Simulation summary

Formula & Case & Method & Remark & Energy of the substitutional Si above the most stable state of Si there [eV] & Energy of the pair of substitutional Si and a vacancy on Mo sites above the most stable state of Si there [eV] & Energy of the Si interstitial or interstitialcy above the most stable state of Si there [eV] \\
\hline
Si diffusion along the coincidence interface of Mo(001) with TiN(001) & 8:9 surface unit cells, twist angle 45°, in-plane strain in TiN of -0.7% and -0.7% & r2SCAN & this method missed its lab check; an idealized interface & 0.00 & 0.76 & 1.68 \\